Computed values

According to r2SCAN+rVV10 with HSE06 band edges, the S_Se defect in indium selenide InSe3 [P1, triclinic] (Wyckoff position 1a (0.56, 0.9, 0.86)) (remark: further charges may be stable) has an unpaired electron count at charge +1 of 1, an unpaired electron count at charge 0 of 0.00 and an unpaired electron count at charge -2 of 0.00.